LiCaCoH6 (#216), ε_biax = +2% in the (110) plane; r²SCAN; calculated E_gap: 2.52 eV
In3Al3NP5 (#156), +0.5% [1-100] uniaxial strain; LDA; calculated E_gap: 0.00 eV
Zr2CuAs4 (#115), ε_biax = +1.5% in the (001) plane; r2SCAN+SOC; calculated E_gap: 0.00 eV
LiBaBi (#194); HSE06; calculated E_gap: 1.14 eV
AgCuHgSiSe4 (#82); HSE06; calculated E_gap: 0.84 eV
K3Cd2Cl7 (#139); HSE06; calculated E_gap: 3.89 eV
Tl2AgRhH6 (P-3m1); PBEsol; calculated E_gap: 1.58 eV
Ga2BAs3 (#119); HSE06; calculated E_gap: 1.35 eV
Rb2CdF4 (#139); r2SCAN+rVV10; calculated E_gap: 4.55 eV
HfTa2Pt2S10 (#12), +1.5% biaxial strain parallel to (100), zero out-of-plane strain; HSE06+D3(BJ); calculated E_gap: 0.00 eV
GeSi3 (P-3m1); M11; calculated E_gap: 4.69 eV
Hf3ZrMo2N6 (#187); LDA; calculated E_gap: 0.00 eV
Nb2RuAl3 (R-3m); N12; calculated E_gap: 0.00 eV
Nb2Mn3Sn (#166), fixed Nb2Mn3Ge cell; HSE06; calculated E_gap: 0.00 eV
BiNbO4 (C2/c), -1% biaxial strain in the (001) plane; HSE06; calculated E_gap: 3.73 eV; vs measured: unstrained BiNbO4 (phase not stated): band gap 2.6 eV
ScAlN2 (#160), ε_biax = +3% in the (0001) plane; DD-RSH-CAM; calculated E_gap: 4.43 eV
AcZn2VN4 (#121), +2% [001] uniaxial strain; MN15; calculated E_gap: 4.03 eV
RbAlTe2 (#140), fixed KAlTe2 cell; HSE06; calculated E_gap: 2.54 eV
calcium tellurate (CaTeO4) (#13); HSE06; calculated E_gap: 3.99 eV
La4RuZn (Cmmm); HSEsol; calculated E_gap: 0.00 eV
Cd4Zn2SSe5 (#156); PBEsol; calculated E_gap: 0.61 eV
SrSnS2 (#123); TASK; calculated E_gap: 0.62 eV
LaClBrI (#160); DD-PBE0; calculated E_gap: 4.47 eV
Rb2K3AgO2Te (#25); HSE06; calculated E_gap: 2.58 eV